DFT results

Q: What does HSE06 give for Ru2AgCu3 (Amm2)?
A: The ΔHf is 0.49 eV atom⁻¹.

Q: What does HSE06 give for pre-perovskite PbTiO3 (I4/m) (external pressure of 20 GPa)?
A: The calculated electronic band gap is 2.53 eV.

Q: What does PBEsol give for MgHg3S4 (R3m)?
A: The ΔHf is -0.48 eV atom⁻¹.

Task: estimate the r2SCAN result for Cs2InSb (P21/m) (remark: doubtful).
Answer: conduction-band effective mass 1.03 mₑ

Q: What does PBEsol give for Ti3Pd4 (I4/mmm)?
A: The ΔHf is -0.58 eV atom⁻¹.

Task: estimate the PBEsol result for Hf2GeSiO8 (P-4m2) (ε_biax = +1% in the (001) plane).
Answer: lowest zone-center optical phonon frequency (negative if imaginary) -92.89 cm⁻¹, direction-averaged optical dielectric constant 4.058, directionally averaged long-wavelength refractive index 2.014 and signed birefringence (nε − nω) 0.021

Task: estimate the MACE-MPA-0 (machine-learned potential) result for Y5C (R-3m) (+1.2% uniaxial strain along [1-100]).
Answer: strain energy Es 1.035 meV/atom and uniaxial stress (+ tensile, − compressive) 0.994 GPa

Q: What does PBEsol give for Mn2CrIr2CuGa2 (P-4m2) (remark: doubtful)?
A: The N(E) within ~0.2 eV of EF is 0.558 states/eV per atom, the spin polarisation in the vicinity of the Fermi level is 34.54 % and the largest local spin magnetic moment μ_spin is 2.988 μB.